Calculated properties

[r²SCAN-D4//ωB97X-D3(BJ)] appearance of O⁺ from gaseous SbO(OH) under electron impact (co-products: Sb(OH) + 2 e⁻) (remark: not checked against measurements): thermochemical threshold at 0 K = 18.53 eV
[PBE0-D3(BJ)//ωB97X-D3(BJ)] gas-phase dissociative electron attachment e⁻ + ZnEt(NH2) → Zn(NH2) + C2H5⁻ (remark: not checked against measurements): thermochemical threshold at 0 K = 3.23 eV